Simulation summary

With PBEsol, we obtain for Ge at the Si position (site 3 of 3) in orthorhombic La₂Pt₃InSi₄ in C222, No. 21 (substituted fraction x = 1/12) a density of states within about 0.4 eV of the Fermi level of 0.314 states/eV per atom.